DFT results

Compound	Symmetry	System	Method	Result
LaCu7O12	Im-3	(100) surface, ending in half a plane of O over LaCu3O4, from the bulk band edges	HSE06	electron affinity (EA) 4.89 eV
Sc2CrC3(0 1 0) surface	No. 55	top layer C, then Sc	r2SCAN	site-projected magnetic moment of the outermost Cr atoms 1.60 μB